First-principles data

According to r2SCAN+rVV10, Pd5 Te3 in P2_1, monoclinic has a volume of 20.4 Å³/atom.

At the r²SCAN level, Fe7 Mo1 Si8 Y4 in C2, monoclinic shows a bulk modulus of 128 GPa.

At the r2SCAN+U level, Bi1 Fe3 O6 in Pc, monoclinic shows a volume of 11.2 Å³/atom.

According to r²SCAN, Co2 Ga8 Mn1 in Cmmm, orthorhombic has a volume of 16.2 Å³/atom.

According to r2SCAN+rVV10, Sc2SnSe5 in C2/m has a density of 4.99 g/cm³, an energy above competing phases of 53 meV/atom, a cohesive energy of 4.52 eV/atom and a states at Fermi level of 0.27 per eV per atom.

According to r²SCAN, FeIrPt2 in I4/mmm has a calculated band gap of 0.00 eV.

According to r²SCAN, ScTiFeCo3GaAl in R3m has a largest atomic moment of 2.15 μB, a magnetisation of 0.00 T, a size of the spin polarisation at Fermi level of 0.00 % and a lead of parallel spins over the best other order of -8 meV per magnetic atom.

According to r²SCAN, Mo1 Nb1 O2 in Pm, monoclinic (remark: the magnetic order is undecided) has a largest atomic moment of 0.46 μB, a magnetisation of 0.06 T, a size of the spin polarisation at Fermi level of 9 % and a lead of parallel spins over the best other order of 0.0 meV per magnetic atom.

At the r²SCAN level, F6 Li2 Nb1 in P-31m, trigonal shows a bulk modulus of 65 GPa.

At the r2SCAN+U level, Ba2 F7 Mn1 in Cc, monoclinic shows a formation energy of -3.68 eV/atom.

According to PBEsol+DMFT at 600 K with a fixed double counting, C11 Co2 Ni1 Ti11 in P4/mmm, tetragonal (double counting: fixed, bands: pbesol, kelvin: 600) has a magnetic ions' share of the states at the poorer edge of the gap by DMFT, taken as 0 if there is no gap or a wide band sets it of 0.00 %.

According to r²SCAN, Zn3Fe2SiS8 in Pc has a volume of 20.5 Å³/atom.

According to r2SCAN+rVV10, a (0001) slab of O1-NiO2 in P-3m1, trigonal (NSP calculation) has an ionization potential of 8.48 eV.

According to r²SCAN, Ba1 Ge2 Y1 in P2_1/c, monoclinic has a density of 5.47 g/cm³, an energy above competing phases of 54 meV/atom, a cohesive energy of 4.27 eV/atom and a states at Fermi level of 0.36 per eV per atom.

At the r²SCAN level, Ag2 Hf13 Pd5 in P4/mmm, tetragonal shows a density of 13.07 g/cm³, an energy above competing phases of 28 meV/atom, a cohesive energy of 5.83 eV/atom and a states at Fermi level of 0.64 per eV per atom.

According to r2SCAN+rVV10, Ag1 Au2 Np1 Se6 in C2/m, monoclinic has a density of 7.95 g/cm³, an energy above competing phases of 54 meV/atom, a cohesive energy of 3.70 eV/atom and a states at Fermi level of 0.10 per eV per atom.